First-principles data

Q: What does DFT-r2SCAN give for Ni2TeSe3 [P2_1, No. 4]?
A: The maximum atomic magnetic moment μ_max is 1.18 μB, the magnetization is 0.00 T and the modulus of the electron spin polarization P(EF) is 3 %.

Task: estimate the DFT-r2SCAN result for MnCo2As [I-4, No. 82] (remark: the magnetic order is undecided).
Answer: maximum atomic magnetic moment μ_max 3.48 μB, magnetization 0.00 T, modulus of the electron spin polarization P(EF) 0.0 % and energy change from FM to the most stable non-FM ordering -1 meV per magnetic atom

Q: What does DFT-PBE give for CeScPSe [R3m, No. 160]?
A: The maximum atomic magnetic moment μ_max is 0.75 μB, the magnetization is 0.00 T, the modulus of the electron spin polarization P(EF) is 0.0 % and the energy change from FM to the most stable non-FM ordering is -2 meV per magnetic atom.

Task: estimate the r2SCAN+U result for KNiFeF6 [Imma, No. 74] (remark: the magnetic order is undecided).
Answer: maximum atomic magnetic moment μ_max 4.07 μB, magnetization 0.26 T and energy change from FM to the most stable non-FM ordering -40 meV per magnetic atom